Simulation summary

We ran mBJ on Ga_{Zn} (site 2 of 4) in Mg2Zn4S3Se3 (P3m1) (site fraction 1/12) and found that its total magnetization of the cell is 1 μB and its maximum local spin moment is 0.345 μB. We ran SevenNet-0 (machine-learned potential) on MgZnF4 (Cmmm) (remark: without LO-TO splitting) and found that its top zone-centre optical mode is 484 cm^-1. When V_{Se}^{×} (site 1 of 6) in a sheet of BiSb3Se6 (20 atoms per supercell) is calculated with HSE03, the calculated maximum gap around the Fermi energy is 0.518 eV and the calculated occupied-unoccupied gap is 0.518 eV. We ran DFT (PBEsol) on Mg2SnS3 (Immm) and found that its average volume per atom is 20 Å³/atom. When Ge7Si5 (P1) is calculated with vdW-DF, the calculated maximum gap around the Fermi energy is 0.552 eV and the calculated occupied-unoccupied gap is 0.552 eV. When a (110) slab of RhPd (slab thickness ca. 8 Å, Miller indices {100} in the underlying cubic lattice, Ag substitution at the outermost Pd positions) is calculated with WC, the E_vac − EF is 4.9 eV. When a 2D sheet of ZrSn2S6 is calculated with revPBE, the electron affinity (EA) is 5.6 eV. We ran HSE06@PBE on the (11-20) surface of Ga2AlN3 (P3m1) (4.7 Å film) and found that its ionization energy is 6.3 eV.